DFT results

formula; space group; functional; excess enthalpy over a mechanical mixture of I-4 AgCuCdSnSe4 and I-4 AgCuCdSnS4 [meV/atom]
SnCdCuAgSe2S2; P1; r²SCAN+rVV10; 0.869